pristine MgO(100), surface Mg atom (bonded to 4 O, and to F of the adsorbate; 0.1 Å below the adsorbate-free surface's top heavy atom) beside reacted hexafluorobutadiene (split into C4F5 (on Mg and O) and F (on Mg)), surface concentration Γ = 0.71 nm⁻²; r²SCAN+rVV10 (remark: other products may be lower); distance from Mg to its nearest bonded O neighbour: 2.01 angstrom; longest Mg–O bond length: 2.08 angstrom; bond length between surface Mg and adsorbate F: 2.20 angstrom